Q: What does r²SCAN give for Fe2N in Pbcn?
A: The density is 6.86 g/cm^3, the energy relative to the most stable decomposition products is 101 meV atom⁻¹, the energy of cohesion is 4.71 eV atom⁻¹ and the density of states at the Fermi energy is 0.64 per eV per atom.
In experiments on Fe2N (phase not stated), the density is 7.08 g/cm³ (X-ray density).

Q: What does r²SCAN give for cubic PaSi3 in #221?
A: The heat of formation is -0.3 eV atom⁻¹.

Task: estimate the DD-RSH-CAM with spin-orbit coupling result for tetragonal CsAl(CN2)2 in #140.
Answer: computed bandgap 6.7 eV

Task: estimate the G₀W₀@r²SCAN result for orthorhombic BaSrGeO4 in #62 (start: r²SCAN).
Answer: G0W0-corrected r2SCAN minimum direct band gap 6.68 eV and offset of the smallest direct gap above the band gap in G0W0 starting from r2SCAN 0.00 eV

Task: estimate the r²SCAN result for orthorhombic Li2CaGe in #59.
Answer: magnetic moment per atom 0.0 μB per atom

Task: estimate the r²SCAN+rVV10 result for LaNI in C2/m.
Answer: density 5.83 g/cm^3, energy relative to the most stable decomposition products -15 meV atom⁻¹ and energy of cohesion 5.07 eV atom⁻¹

Q: What does r²SCAN give for Zr13Co14Sn7Te6 in R3?
A: The volume is 18 Å³ per atom.

Q: What does r²SCAN+rVV10 give for tetragonal Tl2BaPbTe4 in #121?
A: The density is 7.60 g/cm^3, the energy of cohesion is 3.21 eV atom⁻¹ and the density of states at the Fermi energy is 0.42 per eV per atom.